| compound | symmetry | method | remark | result |
|---|---|---|---|---|
| Ca4Rh3C5 | C2/m | r2SCAN | - | spectral width of the hyperbolic region 0.23 eV; C*ab 2; L* 67.7; CIE a* 2; CIE 1976 colour parameter b* 0.0; plasma energy (minimum over polarisation directions) 0.41 eV |
| orthorhombic Sc3Bi2Se | Fddd | linear response in r2SCAN | - | EPC constant λ 0.28 |
| orthorhombic Cs2SmF5 | Pnma | HSE06 | 4f levels left out | calculated minimum direct band gap 8.76 eV |
| MnFeAs | P-62m | r2SCAN+DMFT at 600 K with a fixed double counting, paramagnetic, with an assumed rate for phonons | - | dc resistivity ρ at T = 600 K (DMFT) 238 μΩ-cm; thermopower S (DMFT, PM phase, 600 K) -6 uV/K |